We ran DFT (PBEsol) on the point defect V<sub>Rb</sub><sup>×</sup> in trigonal Rb<sub>2</sub>KAt<sub>3</sub> in P-3m1 (24-atom cell, from the pure elements) and found that its defect formation energy is 4.0 eV.